Calculated properties

At the DFT (LDA) level, Rb2Li2SiO4 (space group C2/m) shows a mean electron mass of 0.37 m_e.

At the rev-vdW-DF2 level, Ca2AlCoO5 (calcium aluminum cobalt oxide) (space group P1) (remark: not the ground state) shows a density of states within about 0.4 eV of the Fermi level of 0.368 states/eV per atom, a spin polarisation near the Fermi level of -60.73 % and a largest spin moment on one atom of 2.754 μB.

According to DFT (PBEsol), intermetallic SrCaAuAl (space group Amm2) has a Poisson's ratio (Hill average) of 0.333, a longitudinal speed of sound in a polycrystal of 3.161 km/s, a transverse speed of sound in a polycrystal of 1.581 km/s and an elastic Debye temperature of 173.4 K.

According to DFT (PBEsol), HfVCN (space group P-6m2) (same cell size and shape as HfNbCN) (remark: doubtful) has a phonon-limited resistivity at 300 K of 56 μΩ cm.

At the hybrid DFT (HSE06) level, B4PAsSb2 (space group Pmm2) shows a volume of 15 Å³/atom.

At the DFT (r2SCAN) level, intermetallic YZrFeAl3 (space group R3m) shows a lowest optical phonon at the zone centre (negative if imaginary) of 126.4 cm⁻¹.

At the WC level, intermetallic CeAu2Al (space group Fm-3m) shows a net moment of 0.1 μB/atom.

According to BEEF-vdW, tin ditelluride (SnTe2) (space group P-3m1) has a density of states within about 0.2 eV of the Fermi level of 0.627 states/eV per atom and a mean Fermi velocity of 7.965 10⁵ m/s.

At the DFT (PBEsol) level, BaHfS3 (space group Cmmm) shows a volume of 24 Å³/atom.

According to DFT (r2SCAN), intermetallic Y2PtCuAl4 (space group Amm2) (same cell size and shape as Sc2PtCuAl4) has an electron-phonon coupling constant λ of 0.202 and an electrons' mean free path at 300 K of 13.73 nm.

At the TM level, CrB-type ScSi (space group Cmcm) shows a volume of 18 Å³/atom.

According to DFT (PBEsol), ZnAl2SnP4 (zinc aluminum tin phosphide) (space group I-42m) has an energy of formation of -0.4 eV/atom.